Computed values

## Ru(0001), with a quarter layer of O in hcp hollows (2×2), surface Ru atom (bonded to O and 9 Ru, and to N of the adsorbate; 1.0 Å below the adsorbate-free surface's top heavy atom; one of 2 alike) beside intact adsorbed Mo(NtBu)2(NMe2)2, coverage 0.57 per nm²
r2SCAN ΔSCF on r2SCAN+rVV10 geometries results
remark: its lab check passed, but had no case like this
E<sub>B</sub>(Ru 3d5/2) (E<sub>F</sub> = 0, calibrated to one experimental line): 280.12 eV
ΔE<sub>B</sub>(Ru 3d5/2) relative to the substrate line: 0.13 eV
Ru 3d5/2 CLS in the initial-state approximation, relative to the substrate peak: 0.21 eV
relaxation contribution to the Ru 3d5/2 chemical shift with respect to the substrate peak: -0.08 eV